Simulation summary

According to r2SCAN+rVV10, KLi2AcSb2 (space group P-3m1, trigonal) has an energy above the hull (EAH) of 0.0 meV atom⁻¹, a cohesive energy (E_coh) of 3.24 eV per atom, a mass density of 4.84 g/cm3 and a SOC-corrected formation energy of -0.978 eV per atom.
According to r²SCAN, CaPdNpSe3 (space group P21/m) has a current spin polarisation P of 1 %.